DFT results

SrZn₂Ge₂ in C2/m, No. 12; r2SCAN meta-GGA; PDOS(E_F) of strontium 4d orbitals per eV per atom of Sr: 0.096; PDOS(E_F) of zinc 3d orbitals per eV per atom of Zn: 0.004; PDOS(E_F) of germanium 4s orbitals per eV per atom of Ge: 0.030; PDOS(E_F) of germanium 4p orbitals per eV per atom of Ge: 0.091
NpAu2Si2 in I4/mmm; r2SCAN meta-GGA; PDOS(E_F) of neptunium 6d orbitals per eV per atom of Np: 0.31; PDOS(E_F) of neptunium 5f orbitals per eV per atom of Np: 0.29; PDOS(E_F) of gold 5d orbitals per eV per atom of Au: 0.067; PDOS(E_F) of silicon 3p orbitals per eV per atom of Si: 0.19
LaScGe in I4/mmm; r2SCAN meta-GGA; PDOS(E_F) of lanthanum 5d orbitals per eV per atom of La: 0.47; PDOS(E_F) of lanthanum 4f orbitals per eV per atom of La: 0.042; PDOS(E_F) of scandium 3d orbitals per eV per atom of Sc: 0.79; PDOS(E_F) of germanium 4s orbitals per eV per atom of Ge: 0.005; PDOS(E_F) of germanium 4p orbitals per eV per atom of Ge: 0.082
Li₅Pd₆Sn in Cmmm, No. 65; r2SCAN meta-GGA; PDOS(E_F) of palladium 4d orbitals per eV per atom of Pd: 0.14; PDOS(E_F) of tin 5s orbitals per eV per atom of Sn: 0.051; PDOS(E_F) of tin 5p orbitals per eV per atom of Sn: 0.59
Mg₆GaSi in Amm2, No. 38; r2SCAN meta-GGA; PDOS(E_F) of gallium 4s orbitals per eV per atom of Ga: 0.042; PDOS(E_F) of gallium 4p orbitals per eV per atom of Ga: 0.82; PDOS(E_F) of silicon 3p orbitals per eV per atom of Si: 0.55
Ba₂SrAg₂ in P4/mbm, No. 127; r2SCAN meta-GGA; PDOS(E_F) of barium 5d orbitals per eV per atom of Ba: 0.72; PDOS(E_F) of strontium 4d orbitals per eV per atom of Sr: 0.73; PDOS(E_F) of silver 4d orbitals per eV per atom of Ag: 0.022
GdFeB₄ in Pbam, No. 55; r2SCAN meta-GGA; PDOS(E_F) of gadolinium 5d orbitals per eV per atom of Gd: 0.13; PDOS(E_F) of gadolinium 4f orbitals per eV per atom of Gd: 0.028; PDOS(E_F) of iron 3d orbitals per eV per atom of Fe: 0.62; PDOS(E_F) of boron 2p orbitals per eV per atom of B: 0.084
Zr₂₃S₃₂ in P1, No. 1; r2SCAN meta-GGA; PDOS(E_F) of zirconium 4d orbitals per eV per atom of Zr: 0.57; PDOS(E_F) of sulfur 3p orbitals per eV per atom of S: 0.066
Mg₁₂In₃Sn in P4/mmm, No. 123; r2SCAN meta-GGA; PDOS(E_F) of indium 5s orbitals per eV per atom of In: 0.059; PDOS(E_F) of indium 5p orbitals per eV per atom of In: 0.69; PDOS(E_F) of tin 5s orbitals per eV per atom of Sn: 0.039; PDOS(E_F) of tin 5p orbitals per eV per atom of Sn: 0.44
Sr₅PdAg₂ in Pbam, No. 55; r2SCAN meta-GGA; PDOS(E_F) of strontium 4d orbitals per eV per atom of Sr: 0.66; PDOS(E_F) of palladium 4d orbitals per eV per atom of Pd: 0.048; PDOS(E_F) of silver 4d orbitals per eV per atom of Ag: 0.023
K₂U₂ZrS₆ in C2/m, No. 12; r2SCAN+rVV10; PDOS(E_F) of uranium 6d orbitals per eV per atom of U: 0.065; PDOS(E_F) of uranium 5f orbitals per eV per atom of U: 0.48; PDOS(E_F) of zirconium 4d orbitals per eV per atom of Zr: 0.11; PDOS(E_F) of sulfur 3p orbitals per eV per atom of S: 0.028
Ni₁₅RhGe₄ in P4/mmm, No. 123; r2SCAN meta-GGA; PDOS(E_F) of nickel 3d orbitals per eV per atom of Ni: 0.78; PDOS(E_F) of rhodium 4d orbitals per eV per atom of Rh: 0.85; PDOS(E_F) of germanium 4s orbitals per eV per atom of Ge: 0.025; PDOS(E_F) of germanium 4p orbitals per eV per atom of Ge: 0.13